Calculated properties

1. beta-MgMoO4, temperature: 300: Boltzmann equation in the hybrid HSE06 average lattice thermal conductivity at room temperature from the Boltzmann transport equation (HSE06) 1.84 W/mK, LTC in the most thermally resistive direction at room temperature from the phonon Boltzmann equation at the HSE06 level 1.69 W/mK, ratio of maximum to minimum directional lattice thermal conductivity at room temperature from the Boltzmann transport equation with HSE06 1.26, mode-averaged phonon linewidth normalized by frequency at room temperature with the HSE06 hybrid functional 4.5 %, κ_C/(κ_P + κ_C) at room temperature (phonon BTE, HSE06) 26.96 %
2. 3C-SiC (F-43m, no. 216), temperature: 300: Boltzmann equation in the hybrid HSE06 average lattice thermal conductivity at room temperature from the Boltzmann transport equation (HSE06) 529.98 W/mK, LTC in the most thermally resistive direction at room temperature from the phonon Boltzmann equation at the HSE06 level 529.98 W/mK, ratio of maximum to minimum directional lattice thermal conductivity at room temperature from the Boltzmann transport equation with HSE06 1.00, mode-averaged relative phonon linewidth ⟨Γ/ω⟩ (HSE06 + BTE, 300 K) 0.12 %, κ_C/(κ_P + κ_C) at room temperature (phonon BTE, HSE06) 0.62 % [observed: thermal conductivity = 490 W/(m K) (β (3C), single crystal, 300 K)]
3. Ba2LaGaO5 (P21/c, no. 14), temperature: 300: Boltzmann equation in the hybrid HSE06 average lattice thermal conductivity at room temperature from the Boltzmann transport equation (HSE06) 1.26 W/mK, LTC in the most thermally resistive direction at room temperature from the phonon Boltzmann equation at the HSE06 level 1.18 W/mK, ratio of maximum to minimum directional lattice thermal conductivity at room temperature from the Boltzmann transport equation with HSE06 1.11, mode-averaged phonon linewidth normalized by frequency at room temperature with the HSE06 hybrid functional 4.5 %, κ_C/(κ_P + κ_C) at room temperature (phonon BTE, HSE06) 35.85 %
4. Mg2BN2Cl (P63/mmc, no. 194), temperature: 300: Boltzmann equation in the hybrid HSE06 average lattice thermal conductivity at room temperature from the Boltzmann transport equation (HSE06) 9.41 W/mK, LTC in the most thermally resistive direction at room temperature from the phonon Boltzmann equation at the HSE06 level 5.29 W/mK, ratio of maximum to minimum directional lattice thermal conductivity at room temperature from the Boltzmann transport equation with HSE06 2.17, mode-averaged relative phonon linewidth ⟨Γ/ω⟩ (HSE06 + BTE, 300 K) 1.40 %, κ_C/(κ_P + κ_C) at room temperature (phonon BTE, HSE06) 2.80 %